Computed values

According to r2SCAN+rVV10, an inhibitor layer of 2,2,6,6-tetramethyl-3,5-heptanedione (enol) (bound by Hthd → C11H19O2* + ½ H2) on bare TiN(100) (1.78 nm² cell, 0.6 molecules per nm²) has a vdW surface coverage fraction of 0.31, a widest opening diameter of 7.9 angstrom and a mean molecular height above the surface, measured to the topmost atom of 6.1 angstrom.

According to r2SCAN+rVV10, an inhibitor layer of butanethiol (bound by BuSH → C4H9S* + ½ H2) on clean (100) facet of Cu (inhibitor coverage 1.0 nm⁻² (molecules), 1.01 nm² cell) has a vdW surface coverage fraction of 0.30, a widest opening diameter of 7.4 angstrom and a mean molecular height above the surface, measured to the topmost atom of 4.6 angstrom.

At the r2SCAN+rVV10 level, an inhibitor layer of aniline (bound by aniline → C6H6N* + ½ H2) on bare c-TaN(100) (distorted) (inhibitor coverage 0.6 nm⁻² (molecules), 1.54 nm² cell) (remark: its electronic state is in doubt) shows a vdW surface coverage fraction of 0.17, a widest opening diameter of 10.7 angstrom and a mean molecular height above the surface, measured to the topmost atom of 5.5 angstrom.

At the r2SCAN+rVV10 level, an inhibitor layer of benzenethiol (bound by PhSH → C6H5S* + ½ H2) on clean (0001) facet of Ru (inhibitor coverage 0.6 nm⁻² (molecules), 1.57 nm² cell) shows a vdW surface coverage fraction of 0.26, a widest opening diameter of 8.1 angstrom and a mean molecular height above the surface, measured to the topmost atom of 2.6 angstrom.